First-principles data

Compound & System & Theory & Remark & Isotropic ⁶⁷Zn hyperfine coupling [MHz] & Principal ⁶⁷Zn hyperfine value (smallest in size) [MHz] & Principal ⁶⁷Zn hyperfine value (middle in size) [MHz] & Principal ⁶⁷Zn hyperfine value (largest in size) [MHz] \\
\hline
amorphous In-Ga-Zn oxide (In:Ga:Zn = 1:3:6) & Zn atom (neighbours O at 1.96, 2.01, 2.16 and 2.20 Å; H at 1.73 Å; nearest metal Ga at 3.09 Å; 1.73 Å from the defect) at an O vacancy holding one H (charge 0; as H on metal; the missing O was bonded to 1 Ga and 2 Zn; nearest metals Ga at 1.7 Å, Zn at 1.8 Å, Zn at 2.2 Å, Zn at 2.6 Å and Ga at 3.2 Å) & LAK on r²SCAN geometries & not checked against measurements; a learned potential made the glass; the isotropic part lacks core polarization; this form is never the stable one in HSE06 & 36.3 & 31.2 & 32.7 & 44.9 \\
a-InGaZnO (In:Ga:Zn = 1:1:4) & Zn atom (neighbours O at 1.92, 1.95 and 1.96 Å; nearest metal Ga at 2.70 Å; 1.92 Å from the defect) at an O vacancy (charge +1; the missing O was bonded to 1 In and 2 Zn; nearest metals Zn at 1.8 Å, In at 1.9 Å, Zn at 1.9 Å, Zn at 2.9 Å and In at 3.0 Å) & LAK on r²SCAN geometries & not checked against measurements; a learned potential made the glass; the isotropic part lacks core polarization; this form is never the stable one in HSE06 & 32.4 & 23.3 & 27.4 & 46.5 \\
a-InGaZnO (In:Ga:Zn = 1:3:2) & Zn atom (neighbours O at 1.94, 1.98, 2.09 and 2.44 Å; nearest metal In at 2.95 Å; 2.01 Å from the defect) at an O vacancy (charge +1; the missing O was bonded to 1 In, 1 Ga and 1 Zn; nearest metals Ga at 1.7 Å, Zn at 2.0 Å, In at 2.5 Å, Ga at 3.1 Å and In at 3.4 Å) & HSE06 on r²SCAN geometries & not checked against measurements; a learned potential made the glass; the isotropic part lacks core polarization; this form is never the stable one in HSE06 & 115 & 106 & 108 & 130 \\
amorphous gallium-zinc oxide (1:5 Ga:Zn) & Zn atom (neighbours O at 1.97, 1.99, 2.02, 2.13 and 2.25 Å; nearest metal Zn at 2.94 Å; 4.89 Å from the defect) at interstitial H (charge 0; as H on metal; nearest metals Zn at 1.7 Å, Zn at 1.8 Å, Zn at 3.0 Å, Zn at 3.1 Å and Zn at 3.3 Å) & LAK on r²SCAN geometries & a learned potential made the glass; the isotropic part lacks core polarization; this form is never the stable one in HSE06 & -6.2 & -3.4 & -7.2 & -8.0 \\
amorphous indium-zinc oxide (1:2 In:Zn) & Zn atom (neighbours O at 1.93, 1.94, 2.07 and 2.08 Å; H at 1.79 Å; nearest metal Zn at 2.99 Å; 1.79 Å from the defect) at interstitial H (charge 0; as H on metal; nearest metals Zn at 1.8 Å, Zn at 2.0 Å, In at 2.2 Å, Zn at 3.1 Å and Zn at 3.1 Å) & HSE06 on r²SCAN geometries & a learned potential made the glass; the structure isn't a minimum in HSE06; the isotropic part lacks core polarization; this form is never the stable one in HSE06 & -62.2 & -51.1 & -57.8 & -77.7 \\
a-InGaZnO (In:Ga:Zn = 3:1:2) & Zn atom (neighbours O at 1.93, 1.99, 2.02 and 2.10 Å; H at 1.90 Å; nearest metal Zn at 2.89 Å; 1.9 Å from the defect) at interstitial H (charge 0; as H on metal; nearest metals Zn at 1.7 Å, Zn at 1.9 Å, In at 2.7 Å, Ga at 3.1 Å and In at 3.3 Å) & LAK on r²SCAN geometries & a learned potential made the glass; the structure isn't a minimum in HSE06; the isotropic part lacks core polarization; this form is never the stable one in HSE06 & -36.7 & -26.2 & -38.5 & -45.2 \\
amorphous InGaZnO4 & Zn atom (neighbours O at 1.97, 1.99 and 2.00 Å; H at 1.63 Å; nearest metal Zn at 2.71 Å; 1.63 Å from the defect) at an O vacancy holding two H (charge +1; as two H on metals; the missing O was bonded to 1 Ga and 3 Zn; nearest metals Zn at 1.8 Å, Zn at 1.9 Å, Zn at 2.6 Å, Ga at 3.1 Å and In at 3.4 Å) & HSE06 on r²SCAN geometries & a learned potential made the glass; the structure isn't a minimum in HSE06; the isotropic part lacks core polarization; this form is never the stable one in HSE06 & 35.5 & 32.6 & 33.1 & 41.0 \\
amorphous In-Ga-Zn oxide (In:Ga:Zn = 1:1:2) & Zn atom (neighbours O at 1.90, 1.96 and 2.00 Å; nearest metal Zn at 2.56 Å; 1.77 Å from the defect) with the most spin in its sphere at an O vacancy (charge +1; the missing O was bonded to 1 In, 1 Ga and 2 Zn; nearest metals Zn at 1.8 Å, Zn at 2.1 Å, In at 2.1 Å, Ga at 2.4 Å and Zn at 3.5 Å) & HSE06 on r²SCAN geometries & not checked against measurements; a learned potential made the glass; it may ionize in a larger cell; the isotropic part lacks core polarization; this form is never the stable one in HSE06 & 218 & 206 & 211 & 238 \\
a-InGaZnO (In:Ga:Zn = 1:2:1) & Zn atom (neighbours O at 1.96, 2.00 and 2.09 Å; H at 1.64 Å; nearest metal Zn at 2.81 Å; 1.64 Å from the defect) at an O vacancy holding one H (charge 0; as H on metal; the missing O was bonded to 1 In and 2 Zn; nearest metals Zn at 1.8 Å, Zn at 1.8 Å, In at 2.6 Å, Ga at 3.3 Å and Ga at 3.7 Å) & r2SCAN meta-GGA & not checked against measurements; a learned potential made the glass; the isotropic part lacks core polarization; this form is never the stable one in HSE06 & 47.2 & 45.2 & 45.7 & 50.7 \\
amorphous gallium-zinc oxide (1:1 Ga:Zn) & Zn atom (neighbours O at 1.85, 1.97 and 1.97 Å; nearest metal Ga at 2.71 Å; 2.04 Å from the defect) at an O vacancy (charge +1; the missing O was bonded to 1 Ga and 2 Zn; nearest metals Ga at 1.7 Å, Zn at 2.0 Å, Zn at 2.1 Å, Zn at 2.9 Å and Zn at 3.8 Å) & LAK on r²SCAN geometries & not checked against measurements; a learned potential made the glass; the isotropic part lacks core polarization; this form is never the stable one in HSE06 & 17.1 & 11.3 & 14.6 & 25.5 \\
amorphous gallium-zinc oxide (1:2 Ga:Zn) & Zn atom (neighbours O at 1.96, 1.97, 1.98 and 1.99 Å; nearest metal Ga at 3.14 Å; 5.21 Å from the defect) at interstitial H (charge 0; as a hydroxyl; nearest metals Ga at 2.4 Å, Zn at 2.5 Å, Ga at 2.6 Å, Zn at 2.7 Å and Zn at 2.8 Å) & LAK on r²SCAN geometries & not checked against measurements; a learned potential made the glass; the isotropic part lacks core polarization; this form is never the stable one in HSE06 & 16.3 & 15.0 & 15.7 & 18.3 \\
amorphous indium-zinc oxide (1:5 In:Zn) & Zn atom (neighbours O at 1.91, 1.96, 2.02 and 2.18 Å; H at 1.74 Å; nearest metal Zn at 2.65 Å; 1.74 Å from the defect) at interstitial H (charge 0; as H on metal; nearest metals Zn at 1.7 Å, Zn at 2.2 Å, Zn at 2.6 Å, In at 2.6 Å and Zn at 2.6 Å) & HSE06 on r²SCAN geometries & a learned potential made the glass; the isotropic part lacks core polarization; this form is never the stable one in HSE06 & 5.4 & -1.0 & -4.9 & 22.0 \\